DFT results

titanium dioxide (TiO2), diffusion of interstitial Si, anatase, q=+4 by RPA+ on r2SCAN's orbitals (remark: this method missed its lab check) -> ΔEm for three-dimensional migration 1.70 eV
Zn0.375Mg0.625TiO3 (space group R-3), random alloy by r2SCAN meta-GGA -> mean separation between nearest-neighbor zinc and oxygen atoms 2.12 Å, mean separation between nearest-neighbor magnesium and oxygen atoms 2.10 Å
cubic ordered GaAs0.875P0.125 (space group F-43m), Vac_As center, 4a site (0, 0, 0), most favorable growth conditions for the defect by r2SCAN with HSE06 band edges (remark: further charges may be stable) -> midgap formation energy 2.66 eV
monoclinic lanthanum calcium oxyborate (Ca4LaO(BO3)3) (space group Cm), Si_B center, 4b lattice site, (x, y, z) = (0.31, 0.2, 0.76), growth limit where this defect forms most easily by r2SCAN with HSE06 band edges -> midgap formation energy 0.74 eV
La2CrO6 (space group C2/c), neutral O vacancy, site 8f at 0.0 0.24 0.41, O-rich by r2SCAN meta-GGA -> formation energy before relaxation 4.29 eV, change in total magnetization 2 μB
monoclinic ZrO2 (space group P21/c), Nb on Zr's site next to interstitial F by PBE0 (remark: Nb_Zr–F_i can rearrange into a lower defect; the host may rearrange around F_i(0); F_i can rearrange into a lower defect) -> Eb for Nb_Zr^• + F_i^× -> (Nb_Zr–F_i)^• (energy cost of separating the pair) -0.03 eV
Sr3Sc2O6 (space group I4/mmm), (001) surface, ending in O over Sr by r2SCAN meta-GGA -> surface energy 0.88 J/m²
Mg0.125Zn0.875GeP2 (space group I-42d), random-alloy phase by r2SCAN meta-GGA -> alloy formation energy relative to the end members 4.9 meV/atom, regular solution parameter Ω 0.178 eV per shared site, ρ_calc 4.01 g cm⁻³, excess volume over the linear Vegard interpolation between end members 0.0 %
monoclinic calcium acid pyrophosphate (CaH2P2O7) (space group C2/c), Vac_O^× center, Wyckoff position 8f (0.19, 0.17, 0.17), in the O-rich limit by r2SCAN meta-GGA -> E_form 3.89 eV
tetragonal double perovskite Sr2GaSbO6, Vac_Sb center by r2SCAN with HSE06 band edges -> ε(−5/−4) − Ev 2.35 eV, Ec − ε(−5/−4) 0.89 eV
sarabauite CaSb10O10S6, Vac_S center, 8f lattice site located at 0.2, 0.48, 0.97 by DD-RSH-CAM (remark: further charges may be stable; The perfect crystal gains by a distortion that a defect or a carrier set off in another calculation, so it is probably unstable at 0 K, and these numbers are for the undistorted form) -> ε(0/+2) − Ev 1.41 eV, Ec − ε(0/+2) 1.48 eV
tetragonal ordered BeTe0.5Se0.5 (space group I-42d), Ni_Be center by r2SCAN with HSE06 band edges -> luminescence band width at 300 K for capture of a hole by the defect with charge -1 0.25 eV
beta-Na2ThF6(10-11), a half-occupied layer of F termination above F and NaF by r2SCAN meta-GGA -> filled surface-state position with respect to the VB maximum 0.75 eV, azimuthally averaged tensile surface stress 0.0 N/m
indium oxide (In2O3), migration of the Mg_In–Vac_In pair, bixbyite, q=-4 by RPA+ on HSE06's orbitals (remark: The guest and the vacancy have formal charges of one sign, so they may repel, and be kept together only by the definition; this method missed its lab check) -> ΔEm for three-dimensional migration 2.02 eV
hexagonal YNiIn(11-21) (space group P-62m), 2 Ni termination above 2 Y by r2SCAN meta-GGA -> work function 3.52 eV
GaAs0.509P0.491 (space group F-43m), random-alloy phase by r2SCAN meta-GGA -> mean separation between nearest-neighbor gallium and phosphorus atoms 2.37 Å, mean separation between nearest-neighbor gallium and arsenic atoms 2.44 Å